Cs2GeSi [C2/c, #15] by hybrid DFT (HSE06) → theoretical energy band gap 2.0 eV
SnNbO3F [P21/c] by r2SCAN+rVV10 → magnetic moment 0.0 μB/atom
yttrium magnesium hydride Y6Mg23H [Fm-3m, #225] by DFT (r2SCAN) → E_form -0.1 eV/atom
barium cadmium oxide Ba2Cd3O5 [Immm, #71] by DFT (r2SCAN) → volumetric mass density 7.02 g/cc, ΔE vs. competing phases 51 meV atom⁻¹, cohesion energy 3.99 eV/atom
lithium beryllium zinc antimonide Li4Be3ZnSb4 [I-42m, #121] by DFT (r2SCAN) → bulk modulus 56 GPa
Ta5CuAu3 [I4mm], neutral Cu vacancy by DFT (r2SCAN) → change in net spin moment caused by a single vacancy 0.00 μB
yttrium cobalt nickel boride YCoNi3B [P6/mmm, #191] by DFT (r2SCAN) → E_form -0.4 eV/atom
indium molybdenum fluoride InMoF6 [R-3, #148] by hybrid DFT (HSE06) → volume per atom 16 Å3/atom
intermetallic BaFe2Co [Cmcm, #63] by DFT (r2SCAN) → E_form 0.4 eV/atom
RbKPdTeO5 [C2/m, #12] by DFT (r2SCAN) → volume per atom 19 Å3/atom
Ba3Ge2Po6 [R-3c] by hybrid DFT (HSE06) → volume per atom 43 Å3/atom
intermetallic Zr4Ni2In5 [P2/m, #10] by DFT (r2SCAN) → E_form -0.5 eV/atom
intermetallic NbZnAl2 [I4/mmm, #139] by DFT (r2SCAN) → volume per atom 16 Å3/atom
CsFeSiO4 [Pna2_1, #33] by r2SCAN+U → volume per atom 17 Å3/atom
intermetallic Ti2V2Mn3Co(0001) surface [R-3m, #166] by DFT (r2SCAN) → surface formation energy 2.5 J m-2
NaSr3SiS3 [P-1] by DFT (r2SCAN) → theoretical energy band gap 2.0 eV
CsRb3InHf2ZrSbO12 [P3m1, #156] by DFT (r2SCAN) → ΔE vs. competing phases 47 meV atom⁻¹
LiAgZnSiO4 [I-4] by DFT (r2SCAN) → volumetric mass density 4.94 g/cc, ΔE vs. competing phases 27 meV atom⁻¹, cohesion energy 4.75 eV/atom
Y5Sc2S8 [Immm] by DFT (r2SCAN) → volumetric mass density 4.07 g/cc, ΔE vs. competing phases 10 meV atom⁻¹, cohesion energy 5.78 eV/atom, N(EF) 0.37 per eV per atom
La2Si3O9 [P63/m] by DFT (r2SCAN) → bulk modulus 60 GPa
indium gallium arsenide InGaAs2 [Pca2_1, #29] by r2SCAN+rVV10 → E_form -0.4 eV/atom
manganese titanium nitride Mn2TiN3 [I4/mmm, #139] by DFT (r2SCAN) → maximum atomic magnetic moment μ_max 3.37 μB, saturation magnetisation μ_0M_s 0.00 T, magnitude of the spin polarization at the Fermi level 0.00 %, energy gain of the FM state over the most stable alternative spin configuration -57 meV per magnetic atom
CdAlSbTe [Pmn2_1, #31] by r2SCAN+rVV10 → bulk modulus 48 GPa
Li2Ca11Mg21Ga2O36 [P3m1] by PBE0 → volume per atom 11 Å3/atom